At the r²SCAN level, BaRhAl$_2$ intermetallic [#63] shows a states at the Fermi level per eV per atom of its element (Ba 5d) of 0.43, a states at the Fermi level per eV per atom of its element (Rh 4d) of 0.39 and a states at the Fermi level per eV per atom of its element (Al 3p) of 0.44.

At the r²SCAN level, BaHfCuAs3 [Cmcm] shows a states at the Fermi level per eV per atom of its element (Ba 5d) of 0.072, a states at the Fermi level per eV per atom of its element (Hf 5d) of 0.13, a states at the Fermi level per eV per atom of its element (Cu 3d) of 0.11, a states at the Fermi level per eV per atom of its element (As 4s) of 0.003 and a states at the Fermi level per eV per atom of its element (As 4p) of 0.23.

According to r²SCAN, europium platinum arsenide (EuPt$_2$As$_2$) [#129] has a states at the Fermi level per eV per atom of its element (Eu 5d) of 0.42, a states at the Fermi level per eV per atom of its element (Eu 4f) of 1.08, a states at the Fermi level per eV per atom of its element (Pt 5d) of 0.44, a states at the Fermi level per eV per atom of its element (As 4s) of 0.080 and a states at the Fermi level per eV per atom of its element (As 4p) of 0.44.

According to r²SCAN, Mn2P3 [C2/m] has a states at the Fermi level per eV per atom of its element (Mn 3d) of 0.42 and a states at the Fermi level per eV per atom of its element (P 3p) of 0.086.

According to r²SCAN, Mn3FeN [Pm-3m] has a states at the Fermi level per eV per atom of its element (Mn 3d) of 0.25, a states at the Fermi level per eV per atom of its element (Fe 3d) of 0.62 and a states at the Fermi level per eV per atom of its element (N 2p) of 0.064.

According to r²SCAN, Mg$_2$Ir$_3$PdSn$_4$ intermetallic [#115] has a states at the Fermi level per eV per atom of its element (Pd 4d) of 0.13, a states at the Fermi level per eV per atom of its element (Ir 5d) of 0.50, a states at the Fermi level per eV per atom of its element (Sn 5s) of 0.056 and a states at the Fermi level per eV per atom of its element (Sn 5p) of 0.37.

According to r²SCAN, Sc2PtAu6 [C2/m] has a states at the Fermi level per eV per atom of its element (Sc 3d) of 0.57, a states at the Fermi level per eV per atom of its element (Pt 5d) of 0.23 and a states at the Fermi level per eV per atom of its element (Au 5d) of 0.073.

At the r²SCAN level, AcMgPtZn$_2$ intermetallic [#44] shows a states at the Fermi level per eV per atom of its element (Ac 6d) of 0.93, a states at the Fermi level per eV per atom of its element (Ac 5f) of 0.20, a states at the Fermi level per eV per atom of its element (Pt 5d) of 0.19 and a states at the Fermi level per eV per atom of its element (Zn 3d) of 0.008.